r2SCAN, Reuss's bound at 300 K gives zinc cobaltite (ZnCo2O4) in #227 a Reuss bulk modulus at 300 K by r2SCAN of 221.8 GPa.

DFT (r2SCAN) gives Mn3Os13 in #38 a largest atomic moment of 3.23 μB, a magnetisation of 0.10 T, a size of the spin polarisation at Fermi level of 9 % and a lead of parallel spins over the best other order of -138 meV per magnetic atom.